ωB97M-V/SMD//B3LYP-D4 with no outer waters gives [As(C2O4)(OH)] in water (trigonal pyramidal, singlet, ligand bound by 2 carboxyl O; ligand, in any protonation state: oxalate) a Wiberg bond order from As to the ligand's carboxyl O of 0.64 and a Wiberg bond order from As to hydroxide of 0.91.